DFT results

* tetragonal TiRu5Al4 (P4/mmm, no. 123): r²SCAN volume 14 Å3/atom
* Pt5GaP (P4/mmm): SCAN volume 15 Å3/atom